First-principles data

Compound, Symmetry, Case, Method, Result
Al7InN8, Cm, "Cd incorporated on the Al sublattice (CdAl), an ordered alloy, on the 2a site with 4 N neighbours at a mean 1.91 Å", DFT (r2SCAN), "shortest Cd–N bond length, q = 0 2.16 Å; magnitude of the Cd displacement from its lattice site for defect charge 0 0.08 Å; shortest Cd–N bond length, q = -1 2.20 Å; magnitude of the Cd displacement from its lattice site for defect charge -1 0.04 Å"
β-silicon nitride, P6_3/m, Cd incorporated on the Si sublattice (CdSi), DFT (r2SCAN), "shortest Cd–N bond length, q = -1 2.05 Å; magnitude of the Cd displacement from its lattice site for defect charge -1 0.14 Å; shortest Cd–N bond length, q = -2 2.07 Å; magnitude of the Cd displacement from its lattice site for defect charge -2 0.11 Å"